DFT results

formula & case & theory & remark & segregation energy from the same defect in bulk TiSi2 (negative if bound) [eV] \\
\hline
diffusion of the interstitial N along the coincidence interface of C54 TiSi2(001) with Ru(0001) & matched at 1:3 surface cells, rotated by 29.9°, Ru strained by 2% and 1.4%, with a the shortest axis and c the longest & RPBE & the same calculation in r2SCAN missed its lab check; an idealized interface & -0.29 \\